revPBE gives L11 CuNi a net magnetization of 0.06 μ_B/atom.

DFT (PBEsol) gives CoNi2Pd (R3m) a net magnetization of 0.84 μ_B/atom.

revPBE predicts that Li2Cr3NbO8 (R-3m) (remark: not the ground state) has a net magnetization of 0.64 μ_B/atom.

DFT (r2SCAN) predicts that Fe3O6Te (R3) has a net magnetization of 0.45 μ_B/atom.